First-principles data

Au3Pd [Pmmn] (at the lattice parameters of Au3In) was studied in DFT (r2SCAN), where its electronic DOS in a window of about ±0.2 eV centered on the Fermi energy equals 0.314 states/eV per atom.

Within DFT-LDA, WHfSe4 [P-6m2] is found to have an electronic DOS in a window of about ±0.2 eV centered on the Fermi energy of 0.180 states/eV per atom.

Within LAK, Pt2Ni2GeSi3 [Pm] (+2% biaxial strain parallel to (010)) is found to have an electronic DOS in a window of about ±0.2 eV centered on the Fermi energy of 0.339 states/eV per atom.

Mn3FeSi4 [R3] (+3% shear strain between [0001] and [11-20]) was studied in revPBE, where its electronic DOS in a window of about ±0.2 eV centered on the Fermi energy equals 1.107 states/eV per atom, its strain energy equals 3.965 meV/atom and its shearing stress (τ) equals 3.693 GPa.

Within r²SCAN+SOC, Zr2Ta3N5 [R-3m] (P = 20 GPa) is found to have an electronic DOS in a window of about ±0.2 eV centered on the Fermi energy of 0.356 states/eV per atom.

Within DFT (r2SCAN), SnGe [P6_3mc] (remark: doubtful) is found to have an electronic DOS in a window of about ±0.2 eV centered on the Fermi energy of 0.015 states/eV per atom.

Within r²SCAN+SOC, TiTaC2 [Pmmn] is found to have an electronic DOS in a window of about ±0.2 eV centered on the Fermi energy of 0.284 states/eV per atom.

SbFeO3 [R3m] (+4.5% uniaxial strain along [1-100]) was studied in DFT-LDA, where its electronic DOS in a window of about ±0.2 eV centered on the Fermi energy equals 0.675 states/eV per atom, its spin polarisation in the vicinity of the Fermi level equals -68.75 %, its highest spin moment of any atom equals 2.179 μB, its strain energy equals 10.66 meV/atom and its σ (uniaxial, tension positive) equals 6.782 GPa.

WReSe4 [P-6m2] was studied in LAK, where its electronic DOS in a window of about ±0.2 eV centered on the Fermi energy equals 0.323 states/eV per atom, its spin polarisation in the vicinity of the Fermi level equals 99.75 % and its highest spin moment of any atom equals 1.121 μB.

Within DFT (r2SCAN), In2NSb [P-4m2] (P = 3 GPa) is found to have an electronic DOS in a window of about ±0.2 eV centered on the Fermi energy of 0.378 states/eV per atom and a Fermi velocity averaged over the Fermi surface of 4.778 10⁵ m/s.

Fe3Pd4Pt [I4/mmm] (at the lattice parameters of Fe3Co4Pt) was studied in DFT (PBEsol), where its electronic DOS in a window of about ±0.2 eV centered on the Fermi energy equals 1.139 states/eV per atom, its spin polarisation in the vicinity of the Fermi level equals -40.82 % and its highest spin moment of any atom equals 2.826 μB.

CdSnS2 [P4mm] (at 0.5 GPa) was studied in revTPSS (remark: doubtful), where its electronic DOS in a window of about ±0.2 eV centered on the Fermi energy equals 0.138 states/eV per atom.

Within DFT (PBEsol), FeNbS2Se2 [P-6m2] is found to have an electronic DOS in a window of about ±0.2 eV centered on the Fermi energy of 0.700 states/eV per atom, a spin polarisation in the vicinity of the Fermi level of -9.04 % and a highest spin moment of any atom of 1.721 μB.

Within PBE+U, TiNbO4 [I-4m2] is found to have an electronic DOS in a window of about ±0.2 eV centered on the Fermi energy of 0.573 states/eV per atom, a spin polarisation in the vicinity of the Fermi level of 56.37 % and a highest spin moment of any atom of 0.337 μB.

Pt2Ge [P6_3/mmc] was studied in LAK, where its electronic DOS in a window of about ±0.2 eV centered on the Fermi energy equals 0.455 states/eV per atom.

Within DFT (PBE), Ti4VCN4 [Immm] (-1.5% biaxial strain parallel to (001)) is found to have an electronic DOS in a window of about ±0.2 eV centered on the Fermi energy of 0.444 states/eV per atom.